Ba3GeS5 in Pnma, mobile holes (h⁺)
functional: HSE06 + spin-orbit coupling
peak relaxation-time-normalized power factor at 900 K: 15 ×10¹⁰ W/(m K² s)

Hf5Ru4Ir in P4/mmm
functional: r2SCAN meta-GGA
Ir-site V_zz: -7.46 ×10²¹ V/m²
Ir quadrupolar asymmetry parameter η_Q: 0.00
unsigned quadrupole coupling constant (QCC) of Ir: 147 MHz
highest ν_NQR(Ir): 73.6 MHz

Ruddlesden-Popper Ba3Zr2S7 in I4/mmm
functional: r2SCAN + spin-orbit coupling
remark: The undoped crystal's own electrons and holes change the coefficient by 10 μV/K or more up to 10¹⁸ per cm³ at 600 K and up to 10¹⁹ at 900 K, and the second set's often at heavier doping and lower temperature too. Those values, of which some even have their sign reversed, hang on the gap, and on giving electrons and holes the same relaxation time. r2SCAN usually makes a gap too narrow. HSE06 gives these bands a gap of 1.24 eV
undoped conductivity σ along lattice vector c divided by scattering time τ at 600 K: 0.00080 ×10¹⁸ per Ω m s
undoped conductivity σ along lattice vector c divided by scattering time τ at 900 K: 0.013 ×10¹⁸ per Ω m s

ScCoAs in P-62m
functional: r2SCAN + spin-orbit coupling
magnetocrystalline anisotropy energy per unit volume: -0.23 MJ/m³
magnetocrystalline anisotropy energy: -0.065 meV per magnetic atom

Cr2CoIr5 in Amm2
functional: r2SCAN meta-GGA
spin-wave stiffness coefficient: 5080 meV Å²
exchange stiffness parameter: 15 pJ/m

Li2NbO3 in P-1
functional: r2SCAN meta-GGA
minimum Nb–O interatomic distance: 1.93 Å
minimum Li–O interatomic distance: 1.99 Å

MnTi3Te6 in R-3
functional: r2SCAN + spin-orbit coupling
magnetocrystalline anisotropy energy per unit volume: -0.66 MJ/m³
magnetocrystalline anisotropy energy: -0.27 meV per magnetic atom

R-3m LiPb(11-20) on R3m GeTe(11-20)
functional: r2SCAN+rVV10 with HSE06 band edges
remark: this method failed a lab check: a barrier's change between two metals on one substrate
p-SBH: 0.21 eV

tetragonal BaTiO3 in P4mm, interstitial sodium atom, at the allowed chemical potentials that minimize its formation energy
functional: r2SCAN with HSE06 band edges
remark: By its imaginary polar vibration the perfect crystal would distort at 0 K, and these numbers are for the undistorted form
charge-state +1 formation energy (E_F at the VB maximum): -0.23 eV

ordered Hf0.5Zr0.5O2 in P-1, gadolinium-on-zirconium substitution, at the allowed chemical potentials that minimize its formation energy
functional: r2SCAN with HSE06 band edges
charge-state +1 formation energy (E_F at the VB maximum): 1.38 eV
charge-state 0 formation energy (E_F at the VB maximum): 2.08 eV
charge-state -1 formation energy (E_F at the VB maximum): 2.85 eV

NiPd14Pt in Amm2
functional: r2SCAN + spin-orbit coupling
orbital contribution to the Pt magnetic moment with spins oriented along the c axis: 0.178 μB
Pt orbital magnetic moment (spin quantization axis along a): 0.169 μB

CsHgZnCl5 in C2/c
functional: r2SCAN+rVV10
Hg-site V_zz: -24.3 ×10²¹ V/m²
Hg quadrupolar asymmetry parameter η_Q: 0.62

Y2CoNi in P21/m
functional: r2SCAN + spin-orbit coupling
magnetocrystalline anisotropy energy per unit volume: 0.26 MJ/m³
magnetocrystalline anisotropy energy: 0.13 meV per magnetic atom

SrSnP in P4/nmm, mobile holes (h⁺)
functional: r2SCAN + spin-orbit coupling
remark: The undoped crystal's own electrons and holes change the coefficient by 10 μV/K or more up to 10²¹ per cm³ at 300 K, up to 10²¹ at 600 K and up to 10²¹ at 900 K, and the second set's often at heavier doping and lower temperature too. Those values, of which some even have their sign reversed, hang on the overlap, and on giving electrons and holes the same relaxation time. r2SCAN can close a real gap. HSE06 gives these bands no gap
absolute Seebeck coefficient S(T = 600 K) at doping level N = 1e+20 cm⁻³: -6 μV K⁻¹

TaNiRhIr in Pmmm, Mössbauer signal from 193Ir nuclei
functional: r2SCAN meta-GGA
Mössbauer quadrupole splitting of iridium: 1.93 mm/s
Ir-site V_zz: 12.1 ×10²¹ V/m²
Ir quadrupolar asymmetry parameter η_Q: 0.42

TlInSe2 (211) on top of MgO (100)
functional: r2SCAN+rVV10 with HSE06 band edges
remark: this method missed its lab check
conduction band offset of the film with respect to the substrate: -3.54 eV

Ba2LaTaO6 in P21/c, yttrium-on-barium substitution
functional: r2SCAN with HSE06 band edges
remark: further charges may be stable
E_c − ε(+/0): 0.37 eV

Cm2AuP2O in C2/m, Mössbauer signal from 197Au nuclei
functional: r2SCAN meta-GGA
Mössbauer quadrupole splitting of gold: 6.05 mm/s
Au-site V_zz: 56.3 ×10²¹ V/m²
Au quadrupolar asymmetry parameter η_Q: 0.29

Sc4Pd2AuZn in R-3m, 197Au Mössbauer spectrum
functional: r2SCAN meta-GGA
Mössbauer quadrupole splitting of gold: 0.14 mm/s
Au-site V_zz: 1.32 ×10²¹ V/m²
Au quadrupolar asymmetry parameter η_Q: 0.00

SrHfF6 in P21/c, mobile electrons
functional: r2SCAN + spin-orbit coupling
peak relaxation-time-normalized power factor at 600 K: 3.2 ×10¹⁰ W/(m K² s)
peak relaxation-time-normalized power factor at 900 K: 4.6 ×10¹⁰ W/(m K² s)

baddeleyite-type HfO2, carbon-barium pair (C_O–Ba_Hf)
functional: HSE06 hybrid DFT
remark: the host may rearrange around Ba_Hf–C_O(+6); Ba_Hf–C_O(+6) may not be converged
total magnetic moment in charge state +6: 0 μB

CuNb2Se4S2 in C2/m
functional: r2SCAN+rVV10
magnetization M: 0.00 μ_B/atom

PdAuZn4 in C2/m
functional: r2SCAN meta-GGA
Au-site V_zz: 12.9 ×10²¹ V/m²
Au quadrupolar asymmetry parameter η_Q: 0.17

Cr2MnAuN in Pmm2
functional: r2SCAN meta-GGA
Au-site V_zz: -5.34 ×10²¹ V/m²
Au quadrupolar asymmetry parameter η_Q: 0.98